Calculated properties

## fluorinated monoclinic HfO2(-111), with 18.3 F per nm², one impact of a neutral 25 eV He atom, incident along the normal, aimed at a point 0.1 Å from the highest Hf atom, on a line that passes 0.54 Å from F 1.8 Å above the top and 0.10 Å from Hf at the top, slab at 0 K, depths below the host's highest atom, negative above it
r²SCAN molecular dynamics results
remark: one trajectory, not a mean
projectile depth after 11.7 fs: -1.99 Å
projectile depth after 13.9 fs: -1.88 Å
projectile depth after 22.7 fs: -1.61 Å
projectile depth after 31.9 fs: -1.93 Å
projectile depth after 38.7 fs: -2.72 Å
projectile depth after 47.6 fs: -3.94 Å

## H2O2* on Rh(111) at an EtCp precoverage of 1.9 nm⁻², 1.57 nm² surface supercell
optB88-vdW//rev-vdW-DF2 results
remark: the same calculation in rev-vdW-DF2 missed its lab check on clean surfaces
adsorption energy E_ads (negative = bound): -0.71 eV

## N_O defect near the interface between amorphous SiO2 and the amorphous InGaZnO4 beneath it, site with 2 Si and 1 Zn neighbors in amorphous SiO2, 1.3 Å away from interface 1
TASK results
remark: one site in one model; the same calculation in HSE06 missed its lab check
defect effective U parameter centered on charge state 0: 1.31 eV

## Zr (zirconium) (P6_3/mmc), manganese interstitial defect
RPBE on r²SCAN geometries results
remark: not checked against measurements
solution energy of Mn relative to bulk Mn: 1.28 eV